With r²SCAN, we obtain for the point defect As(Sn) (site 1 of 2) in ordered Sn0.25Ge0.75 (Pmn21) (1-in-8 replacement) a substitution energy E_sub of 0.28 eV. With PBE+D3(BJ), we obtain for the point defect In(Si) in ordered Ge0.5Si0.5O2 (Cmmm) (1-in-4 replacement) (remark: doubtful: it includes the strain energy of another functional's geometry) a substitution energy E_sub of 5.97 eV.